Calculated properties

r2SCANh predicts that La3BN4 [R-3c, No. 167] has an atomic volume of 15.1 Å³ per atom. r²SCAN predicts that La2RhSiP [P4/nmm, No. 129] has a total magnetic moment per atom of 0.00 μB per atom. r²SCAN gives SrCu [P6/mmm, No. 191] a crystal density of 3.86 g/cc, a crystal binding energy relative to isolated atoms of 2.89 eV/atom and a DOS at the Fermi level of 0.543 per eV per atom. r²SCAN predicts that LaAu2 [P6/mmm, No. 191] (no spin) has a bulk modulus of 81 GPa. G₀W₀@r2SCAN (with r2SCAN's spin-orbit coupling added) predicts that CdSbS2Br [C2/m, No. 12] has a calculated min. direct gap (G0W0, incl. SOC) of 2.52 eV and a calculated offset of the smallest direct gap above the band gap in G0W0 with SOC of 0.02 eV. GGA-PBE gives RbLiS [P4/nmm, No. 129] a total magnetic moment per atom of 0.00 μB per atom. r2SCAN+rVV10 predicts that SrMg2Bi2 [P-3m1] has a modulus of rigidity of 26 GPa and a Young's modulus of 64 GPa. r²SCAN gives TaNiOs2 [Cmcm, No. 63] a total magnetic moment per atom of 0.00 μB per atom. GGA-PBEsol predicts that K4PbO3 [Cc, No. 9] has a calculated lowest direct bandgap of 2.29 eV. r2SCAN with independent particles and G0W0's gap, at 589 nm gives fresnoite (Ba2TiSi2O8) (gap: G0W0, wavelength: 589, thickness: 500) a sub-direct-gap refractive index n(589 nm) of 1.71 and a double refraction at 589 nm (if that is longer than the direct-gap wavelength) of 0.051. r²SCAN gives KTlO2 [I-42d, No. 122] a first-step weight loss due to O2 release of 5.8 %. r²SCAN predicts that LaPdBi [F-43m, No. 216] has an optical dielectric constant calculated with r2SCAN of 19.12. r²SCAN gives OsSi2P4 [Cmc21, No. 36] a formation energy from the elements of -0.37 eV/atom. r²SCAN gives LiMn3CrO8 [R3m, No. 160] a total magnetic moment per atom of 0.00 μB per atom. r2SCAN+rVV10 predicts that K3Nb3V2O14 [P-3m1, No. 164] has a total magnetic moment per atom of 0.00 μB per atom. r2SCAN+U predicts that Mn3Sb2O6 [P1, No. 1] has a formation energy from the elements of -1.69 eV/atom.